| crystal | method | remark | d(I_ads–Al_surf), shortest [Å] | max. Al-I bond length (adsorbate) [Å] |
|---|---|---|---|---|
| AlI4 on Al-terminated D0₂₃-ZrAl3(110) | rev-vdW-DF2 | some starts fell apart, so it may be short-lived | 2.88 | 2.62 |